Calculated properties

According to r2SCAN, Sc2O in P-3m1 has a specific surface energy of the easiest face in its most favourable termination of 1.11 J/m2 and a work function ϕ of the energetically favoured termination of the easiest-to-form crystal face of 3.18 eV.
According to r2SCAN+rVV10, La3Sb2S in P-3m1 has a specific surface energy of the easiest face in its most favourable termination of 0.67 J/m2 and a work function ϕ of the energetically favoured termination of the easiest-to-form crystal face of 3.22 eV.
According to r2SCAN, Rb3Au3In in C2/m has a specific surface energy of the easiest face in its most favourable termination of 0.13 J/m2.
According to r2SCAN, Zr3Zn3N in Fd-3m has a specific surface energy of the easiest face in its most favourable termination of 1.68 J/m2 and a work function ϕ of the energetically favoured termination of the easiest-to-form crystal face of 3.97 eV.